We ran r2SCAN ΔSCF on HSE06 geometries on a Hf atom (bonded to 7 O at 2.04 to 2.29 Å; bonded to the added O; 3.1 Å into the amorphous HfO2 from the interface) at interstitial O (charge -2; 1.1 Å into the amorphous HfO2 from the interface) in a stack of amorphous SiO<sub>2</sub> capped with amorphous HfO<sub>2</sub> (remark: atoms' shifts narrowly missed their lab check; one small model of the interface; the frozen core made Hf's shifts 21% too large in test molecules) and found that its Hf 4f binding energy shift with respect to the same atom without the defect is -0.89 eV.
When the O-O pair (interstitial O) in W [Im-3m] (108-site supercell, 2.26 Å apart, sharing 1 host neighbour, each O beside 4 W) is calculated with RPBE on rescaled r2SCAN geometries (remark: not checked against measurements; the interaction reaches far, so further shells and periodic images may matter), the E<sub>b</sub> (positive if bound) is 1.267 eV.
When a Hf atom (bonded to 6 O at 1.98 to 2.17 Å; 4.1 Å from the defect's centre; 3.3 Å into the amorphous Hf0.5Zr0.5O2 from the interface) at interstitial H (charge +2; spin moment 1 μB; 5.0 Å into the amorphous Hf0.5Zr0.5O2 from the interface) in a stack of amorphous SiO<sub>2</sub> capped with amorphous Hf<sub>0.5</sub>Zr<sub>0.5</sub>O<sub>2</sub> is calculated with HSE06 ΔSCF (remark: atoms' shifts narrowly missed their lab check; one small model of the interface; the mean of any spin-split line; the frozen core made Hf's shifts 21% too large in test molecules), the Hf 4f binding energy shift with respect to the same atom without the defect is 0.27 eV.
When a polar Pca2_1 HfO<sub>2</sub>(001) slab between the (110) faces of two tungsten electrodes shorted together (8 cation planes thick, bcc W strained to fit the film, abrupt single-domain model, polarization counted from cubic fluorite, with 1 O removed for each outermost cation at its top interface, polarized toward the top interface) is calculated with TASK on r2SCAN+rVV10 geometries (remark: not checked against measurements), the n-type Schottky barrier shift at the top interface with respect to the stoichiometric case is -1.92 eV.
When the band of the skeletal bend at CH bonded to two C and Hf (mixed with the antisymmetric Hf-C stretch of CH bonded to two C and Hf; skeletal bend at C bonded to three C and Hf; the 3rd highest in wavenumber of 3 such; one mode per cell) at the reacting site after the step Si-H* + Hf(MeCp)2Me(OMe) → Si-Hf(MeCp)2(OMe)* + CH4 on 2×1-reconstructed (100) face of silicon with one hydrogen atom chemisorbed on every dimer atom (1.2 nm² surface cell) is calculated with DFT (PBEsol) (remark: not checked against measurements; the product may have lower forms; rough, from few k-points), the sum of the two in-plane components of the infrared intensity per cell is 10 km/mol.
We ran transition-state theory with Eckart tunneling on PBE0-D3(BJ)//ωB97X-D3(BJ) on the gas-phase reaction Ru(dmbd)(CO)2 + Si(CH3)(OSiH3)3 → Ru(Si(OSiH3)3)(dmbd)(CH3)(CO)2 (second reactant: a molecular model of a methyl; surface modeled: a low-k organosilicate; dmbd: 2,3-dimethylbutadiene) (remark: not checked against measurements; the pair has a much lower bound form, so the molecule may stay on the site instead; part of the path wasn't followed, so the barrier may be higher) and found that its log10 k at 100 °C (high-pressure limit, k in cm³ molecule⁻¹ s⁻¹) is -23.2, its log10 k at 200 °C (high-pressure limit, k in cm³ molecule⁻¹ s⁻¹) is -22.0, its log10 k at 300 °C (high-pressure limit, k in cm³ molecule⁻¹ s⁻¹) is -21.2 and its log10 k at 400 °C (high-pressure limit, k in cm³ molecule⁻¹ s⁻¹) is -20.7.
We ran r2SCAN on HSE06 geometries on N on O's site next to Sr on La's site in hexagonal La2O3 [P-3m1] (charge +3, spin 1/2, on the O site with 4 La at a mean 2.39 Å, about C1 symmetry, nucleus: La with 6 O at 2.36 to 2.60 Å and 1 N at 2.68 Å, 2.68 Å from the atom with the most spin, mean of 2 alike) and found that its N↑ − N↓ in the atom's Voronoi cell is 0.002 electrons.
When B on Si's site near the interface of pseudomorphic Si0.75Ge0.25 on Si(001) (7.5 angstroms inside the silicon from interface 1) is calculated with TASK (remark: one site in one model; shallow levels aren't counted), the lowest-energy charge state over the entire Si<sub>0.75</sub>Ge<sub>0.25</sub> bandgap is -1 e.
When one NO molecule in SiO<sub>2</sub> (amorphous, Si:OH = 6:1, model formula Si<sub>36</sub>O<sub>75</sub>H<sub>6</sub>) (site of lowest insertion energy in one supercell, nearest atom of the unperturbed glass 3.14 Å from its center, tightest contact N–H 2.10 Å) is calculated with rev-vdW-DF2 on r2SCAN+rVV10 geometries (remark: not checked against measurements; the glass is a bond-switching model; the search can miss sites where the gas takes an electron or reacts), the solution energy E<sub>sol</sub> (gas-phase reference, negative = bound) is -0.36 eV.
When the band of the N-H stretch of weakly hydrogen-bonded NH bonded to Hf and Si (one mode per cell) at the reacting site before the step N-Hf(NH2)(NMe2)2* + NH3 → N-Hf(NH2)2(NMe2)* + HNMe2 (earlier: Hf(NMe2)4 binds at N-H and loses NMe2 as HNMe2, then NH3 replaces the grafted group's NMe2 with NH2, releasing HNMe2) on β-Si<sub>3</sub>N<sub>4</sub>(0001) surface terminated with 6.0 NH<sub>2</sub> and 6.0 NH per nm² (1.5 nm² surface cell) is calculated with rev-vdW-DF2, the mean bond length ⟨r⟩ of the stretching bonds is 1.023 angstrom.
When a polar Pca2_1 HfO<sub>2</sub>(001) slab between the (110) faces of two molybdenum electrodes shorted together (8 cation planes thick, bcc Mo strained to fit the film, abrupt single-domain model, polarization counted from cubic fluorite, with 1/2 O removed for each outermost cation at its top interface, polarized away from the top interface) is calculated with TASK on r2SCAN+rVV10 geometries (remark: not checked against measurements), the electric field in the film perpendicular to the interfaces (positive in the polarisation direction) is 4.8 MV/cm.
When the vacancy-Sc pair (V<sub>N</sub>–Sc<sub>Ga</sub>) in α-gallium nitride (lowest-energy structure taken separately for each charge) is calculated with hybrid DFT (HSE06) (remark: the spin is unsure; not checked against measurements), the lowest principal elastic dipole moment at charge -1 and E<sub>F</sub> = E<sub>v</sub> (positive sign: defect expands the lattice) is 0.0 eV, the intermediate principal double-force moment of the defect (elastic dipole, positive = expansive), charge -1, Fermi level at the top of the valence band is 5.3 eV and the largest principal value of the elastic dipole tensor in charge state -1 with the Fermi level at the VBM (positive for lattice expansion) is 7.7 eV.
When a surface In atom (bonded to 5 O, and to O of the adsorbate; 1.4 Å below the adsorbate-free surface's top heavy atom; one of 2 alike) beside the adsorbed product of the step OH* + AcOH → OAc* + H2O on hydroxylated bixbyite In2O3(111), with 3.4 bridging OH per nm² (coverage 0.56 per nm²) is calculated with r2SCAN on r2SCAN+rVV10 geometries (remark: the product may have lower forms), the ground-state q<sub>Bader</sub>(In) is 1.97 e, the In Bader charge (core-hole state, incl. hole charge) is 2.41 e and the max–min spread in initial-state In 3d5/2 chemical shifts among like atoms is 0.21 eV.
We ran ωB97M-V//ωB97X-D3(BJ) on the gas-phase abstraction from the tin complex Sn(N(CH<sub>3</sub>)<sub>2</sub>)4 by OH, yielding Sn(CH<sub>3</sub>NCH<sub>2</sub>)(N(CH<sub>3</sub>)<sub>2</sub>)3 and H<sub>2</sub>O and found that its heat of reaction ΔH at 298 K is -115.5 kJ mol⁻¹, its reaction Gibbs energy Δ<sub>r</sub>G at 100 °C and 1 bar is -126.9 kJ mol⁻¹, its reaction Gibbs energy Δ<sub>r</sub>G at 200 °C and 1 bar is -130.2 kJ mol⁻¹, its reaction Gibbs energy Δ<sub>r</sub>G at 300 °C and 1 bar is -133.6 kJ mol⁻¹ and its reaction Gibbs energy Δ<sub>r</sub>G at 400 °C and 1 bar is -137.0 kJ mol⁻¹.
We ran optB88-vdW//rev-vdW-DF2 on Rh(CH<sub>2</sub>CHCH<sub>2</sub>)<sub>2</sub> on the (111) surface of rhodium precovered with 3.8 nitrogen atoms per nm² (supercell area of 1.57 nm²) (remark: the same calculation in rev-vdW-DF2 missed its lab check on clean surfaces) and found that its E<sub>f</sub> [reference phases: Rh(s), CH<sub>4</sub>(g), H<sub>2</sub>(g)] is 5.05 eV.
When ruthenocene adsorbed on clean NiO(100) (adsorbed without dissociation, 0.73/nm²) is calculated with r2SCAN+rVV10 (remark: no Hubbard U), the shortest adsorbate–surface C–Ni distance is 2.66 angstrom.
When B on In's site in wurtzite InN [P63mc] (charge +1, 1 unpaired electron, B relaxed off the site) is calculated with hybrid DFT (HSE06) (remark: from a small supercell, whose images affect the defect strongly), the interatomic distance from B to each of its 3 nearest N among the neighbours of B and of its original site is 1.54 angstrom, the spring constant for stretching between boron and each of the 3 closest nitrogen atoms adjacent to it or to its initial position is 8.7 eV/Å², the interatomic distance between B and the 4th nearest of the nitrogen atoms neighboring it or its starting position is 3.22 angstrom and the k<sub>stretch</sub>(B–N) for the 4th closest N to B among those adjacent to it or to its initial site is -0.3 eV/Å².
When an Al-for-Ge substitution (Al<sub>Ge</sub>) in α-quartz germania (charge +1, spin 1, about C2 symmetry, nucleus: O with 1 Al at 1.68 Å and 1 Ge at 1.72 Å, 2.72 Å from the atom with the most spin, mean of 2 alike) is calculated with hybrid DFT (HSE06), the ¹⁷O isotropic hyperfine coupling constant is -4.13 MHz, the ¹⁷O anisotropic hfi parameter (A∥ − a)/2 is -3.85 MHz, the ¹⁷O NQCC is -5.35 MHz, the quadrupolar asymmetry parameter η<sub>Q</sub> is 0.19, the N↑ − N↓ in the atom's Voronoi cell is 0.073 electrons and the local s-channel spin population (PAW-sphere projection) is 0.002 electrons.
We ran r2SCAN+rVV10 on polar orthorhombic (Pca21) HfO2 with Er on 6.25% of the cation sites and compensating vacancies on 1.56% of the O sites (clamped to the polar phase's (001) plane at -2% biaxial strain, in its own lowest orientation, one quasi-random Hf30Er2O63 cell) and found that its Q<sub>Bader</sub>(Er), mean is 2.20 e, its Q<sub>Bader</sub>(Hf), mean is 2.73 e and its Q<sub>Bader</sub>(O), mean is -1.37 e.
When hexafluoroacetylacetone (enol) adsorbed on hydroxylated rutile SnO2(110), with 4.7 terminal OH and 4.7 bridging OH per nm² (adsorbed without dissociation, 0.78/nm²) is calculated with r2SCAN+rVV10, the adsorption-induced deformation energy of the surface is 0.10 eV, the ΔE<sub>def</sub> of the adsorbate is 0.03 eV, the interaction energy of adsorbate and substrate frozen in their adsorbed geometries is -0.99 eV and the nonlocal dispersion component of E<sub>ads</sub> is -0.51 eV.
When the reaction Al* + 3 F* + 2 NH3(g) → Al vacancy + AlF3(NH3)2(g) at a top Al atom (originally bonded to 5 F) on α-AlF<sub>3</sub>, (11-20) surface (1.39 nm² supercell) is calculated with RPBE//r2SCAN+rVV10 (remark: not checked against measurements), the overall reaction energy per removed atom is 0.12 eV.
When Ir(CH<sub>2</sub>CHCH<sub>2</sub>) on the (111) surface of iridium precovered with 5.8 nitrogen atoms per nm² (supercell area of 1.03 nm²) is calculated with rev-vdW-DF2, the shortest Ir(adsorbate)–Ir(surface) bond length is 2.56 angstrom, the longest Ir–C bond in the adsorbed species is 2.12 angstrom, the longest C–H bond in the adsorbed species is 1.10 angstrom and the length of the longest C-C bond within the adsorbed species is 1.44 angstrom.
We ran HSE06 on r2SCAN geometries on an O atom (bonded to 3 Ga; 3.93 Å from the defect) at an O vacancy holding two H (charge +2; as one H on metal and a hydroxyl; the missing O was bonded to 3 Ga; nearest metals Ga at 1.7 Å, Ga at 2.1 Å, Ga at 2.9 Å, Ga at 3.3 Å and Ga at 3.4 Å) in Ga<sub>2</sub>O<sub>3</sub> in the amorphous state (remark: such values missed their lab check; a learned potential made the glass) and found that its electric quadrupole coupling constant C_Q of the O-17 nucleus is 5.93 MHz.
We ran r2SCAN+rVV10 on the band of the Hf-O stretch of OH bonded to Hf (mixed with the bend of OH bonded to Hf; 2 modes per cell) at the reacting site before the step O-H* + MoO2Cl2 → O-MoO2Cl* + HCl on amorphous HfO<sub>2</sub> with 6.7 OH/nm² (1.2 nm² surface cell) (remark: one small patch, and a learned potential made the glass) and found that its mean bond length ⟨r⟩ of the stretching bonds is 2.010 angstrom, its Cartesian harmonic force constant k coupling the two atoms along their bond is 14.5 eV/Å² and its relative contribution of the named vibration to the band is 62 %.
We ran HSE06-D3(BJ)//r2SCAN+rVV10 on the ligand transfer F* + Ga(CH3)3 → CH3* + GaF(CH3)2, which hands CH3 to a top Li atom (originally bonded to 5 F) on LiF(100) (1.18 nm² cell) (remark: not checked against measurements) and found that its initial-state adsorption energy E<sub>ads</sub> (negative values indicate binding) is -0.95 eV.
We ran DFT (PBEsol) on Mn-for-Ti substitution at the (101) twin interface in TiSi<sub>2</sub> with the C54 structure (one solute per 0.80 nm² of boundary, lattice parameters ordered a < b < c) (remark: not checked against measurements) and found that its change in Griffith work of interfacial separation per solute atom (Rice-Wang, negative if embrittling), solute at the energetically preferred site on either fracture surface is -0.64 eV.
We ran rev-vdW-DF2 on the reaction HfCp2(NH)Cl* → HfCp2Cl* + NH* on Hf/N-terminated HfN(100) (remark: this method puts whole depositions too far uphill) and found that its reaction energy with each species adsorbed separately is 1.04 eV.
We ran DFT (PBEsol) on t-phase HfO<sub>2</sub> (P42/nmc) with 6.25% Y (cation-site basis) and 1.56% compensating O vacancies (O-site basis) (in-plane cell vectors of the polar phase's (001) plane scaled by +2% biaxial strain, own orientation of lowest energy, one special quasi-random Hf<sub>30</sub>Y<sub>2</sub>O<sub>63</sub> cell) (remark: the same calculation in r2SCAN+rVV10 missed its lab check; the tetragonal cell is distorted, and is tetragonal only on average) and found that its total energy relative to the ferroelectric orthorhombic (Pca2_1) film is 14.0 meV per formula unit.
When a Si dangling bond (backed by three C) near the interface of nitrided SiO2 on the polar faces of 4H-SiC (0.7 Å into the 4H-SiC from interface 1, the Si face, (0001), of 4H-SiC against nitrided SiO2, total charge 0, reaction: Si• + NH3 → Si-NH2 + H) is calculated with HISS (remark: one path at one site in one model; the bonds that change differ from those named; not checked against measurements), the saddle-point energy relative to the neutral dangling bond and NH<sub>3</sub> at infinite separation is 1.08 eV and the energy of the reaction-path end point relative to the neutral dangling bond and NH<sub>3</sub> at infinite separation is 0.59 eV.
We ran DFT (PBEsol) on Cu substituting for Ni at the (111)[1-10] Σ3 symmetric tilt grain boundary in fluorite-type NiSi<sub>2</sub> (solute concentration at the boundary of 1 atom/0.88 nm²) (remark: not checked against measurements) and found that its segregation energy at the most stable site, relative to a substitutional site in bulk NiSi<sub>2</sub> (negative = favorable segregation) is -0.68 eV.
When vacancy-mediated Ca diffusion in copper dialuminide [I4/mcm, #140] (substituting for Al, as a complex with a vacant Al site) is calculated with DFT (r2SCAN) (remark: this method missed its lab check; an upper bound), the activation energy of diffusion at a fixed vacancy concentration is 0.60 eV.
We ran r2SCAN+rVV10//rev-vdW-DF2 on the reaction CH* → C* + H* on Al-terminated Ni<sub>2</sub>Al<sub>3</sub>(10-11) (remark: the same calculation in rev-vdW-DF2 missed its lab check) and found that its energy barrier for the surface reaction from the adsorbed initial state is 2.11 eV.